amorphous Ge0.05Sb0.17Te0.23Se0.55 / r2SCAN with HSE06's shift / calculated Tauc gap: 1.223 eV / refractive index at 1550 nm: 3.228
θ-Al2O3, oxygen vacancy defect neighboring an oxygen vacancy defect / HSE06 / binding energy (positive if they attract) (Fermi level at mid-gap): 0.27 eV / binding energy (positive if they attract) (Fermi level at the conduction band's bottom): 0.17 eV / binding energy (positive if they attract) (between neutral defects): 0.09 eV